Simulation summary

Task: estimate the r2SCAN meta-GGA result for wurtzite GaN alloyed with Be and Si at 8.33% and 8.33% of the cation sites, respectively (fully relaxed, single Ga40Be4Si4N48 SQS) (remark: not checked against measurements).
Answer: squared thickness-mode coupling factor k_t² 0.8 %

Q: What does PBEsol ΔSCF on r2SCAN+rVV10 geometries give for an Al atom (bonded to C and Cl, and to 3 Rh of the surface) of intact adsorbed AlMe2Cl on bare Rh(111) (coverage 1.01 per nm²) (remark: its lab check passed, but had no case like this; partly dissociated, with a bond stretched by over 18%; its calibration, in a metal, may not carry over; at best metastable, as a reacted form is lower)?
A: The binding energy of the Al 2p3/2 photoemission line (zero at the Fermi level, calibrated using one measured line) is 72.75 eV.

Q: What does PBEsol on HSE06 geometries give for N incorporated on the O sublattice neighboring C incorporated on the O sublattice in monoclinic hafnia (charge 0, spin 1/2, on the O site with 4 Hf at a mean 2.20 Å and the O site with 3 Hf at a mean 2.08 Å, about C1 symmetry, nucleus: Hf with 6 O at 2.02 to 2.36 Å and 1 C at 2.31 Å, 2.31 Å from the atom with the most spin) (remark: this charge is never the stable one)?
A: The spin-up minus spin-down electron count in the atom's Voronoi cell is 0.045 electrons.

Task: estimate the LAK + Landauer transport result for the C54 TiSi2(001) / 6.8 S atoms per nm² / C54 TiSi2(001) junction (listed from the bottom up, close-packed rows parallel, with a the shortest axis and c the longest) (remark: the same calculation in r2SCAN missed its lab check on sharp joins of pure metals; an idealized interface; a lower structure may exist).
Answer: resistance-area product 2.59 fΩ m², ⟨R⟩, average electron reflection probability 58.5 % and Landauer G/A 0.2254 ×10¹⁵ S/m²